DFT results

gas-phase reaction of Ru(CO)₃ with PH₃ giving the oxidative-addition product RuH(PH₂)(CO)₃ | ωB97X-D3(BJ) | Hirshfeld atomic charge q(Ru) in the product: 0.20 e
the gas-phase oxidative addition Ru(tmm)(CO)2 + PH3 → RuH(PH2)(tmm)(CO)2, tmm: trimethylenemethane | ωB97X-D3(BJ) (remark: a species has a lower, rearranged form; a species is a high-lying triplet, not what would really form) | Hirshfeld atomic charge q(Ru) in the product: 0.22 e